Within DFT-r2SCAN, the (11-20) face of Zn2CuPdBa4 in P-6m2, #187 (film thickness 6.7 Å) is found to have a surface energy of 0.51 J/m².
Within DFT-HSE06, the (0 1 0) face of pucherite (VBiO4) (film thickness 11.9 Å) is found to have a surface energy of 0.21 J/m².